Calculated properties

HSE06 run on Pb2Sn2MgS5 (R3m) finished: calculated min. direct gap = 0.587 eV
r2SCAN run on TaMoFe4 (P-3m1) finished: lattice parameter a = 4.836 Å, c = 7.851 Å, density ρ = 10.45 g/cc, average nearest-neighbour interatomic distance = 2.517 Å